r2SCAN+rVV10 gives tetragonal AgZn2AlSe4 (I-42m, tetragonal) a Fröhlich coupling α of the electrons of 0.38, a binding of the electrons' large polaron of 11.9 meV, a mass of the electrons' large polaron of 0.151 mₑ, a Fröhlich coupling α of the holes of 0.80, a binding of the holes' large polaron of 25.16 meV and a mean energy of the longitudinal polar phonons of 31 meV.